{"compound": "Sn2Se3", "space_group": "Pnma", "method": "r2SCAN+rVV10", "mass density [g/cm^3]": 5.84, "E_coh [eV/atom]": 3.46}
{"compound": "vanadyl phosphate (VPO5)", "space_group": "C2/c", "method": "DFT-r2SCAN", "theoretical energy band gap [eV]": 2.17}
{"compound": "HgFeO3", "space_group": "R-3c", "method": "DFT-r2SCAN", "atomic volume [Å³/atom]": 10.9}
{"compound": "wurtzite mercury telluride", "method": "r2SCAN+rVV10", "magnetic moment [μ_B/atom]": 0.00}
{"compound": "CsFMoO3(201) surface", "space_group": "P4bm", "method": "r2SCAN+rVV10", "γ_surf [J/m^2]": 0.45}
{"compound": "arsenopyrite-type AsFeTe", "method": "DFT-r2SCAN", "incompressibility [GPa]": 118}
{"compound": "Zr3Re3Si2B", "space_group": "P-62m", "method": "DFT-r2SCAN", "magnetic moment [μ_B/atom]": 0.00}
{"compound": "AlFeO5Sr2", "space_group": "Ima2", "method": "r2SCAN+U", "remark": "the crystal is unstable", "O2 release energy [eV per molecule]": 6.12}
{"compound": "GaSbSi", "space_group": "Pm", "method": "r2SCAN+rVV10", "E_form [eV/atom]": -0.10}
{"compound": "LuCuO3", "space_group": "P-1", "method": "r2SCAN+U", "shear modulus of elasticity [GPa]": 67, "Young's modulus [GPa]": 176}
{"compound": "Ba2Se3Zn", "space_group": "Pnma", "system": "no spin", "method": "DFT-r2SCAN", "theoretical energy band gap [eV]": 2.14}
{"compound": "In2Y3", "space_group": "P4/mbm", "method": "the RPA on formation and cohesion (on r2SCAN's orbitals)", "cohesive energy E_coh from ACFDT-RPA [eV/atom]": 4.00}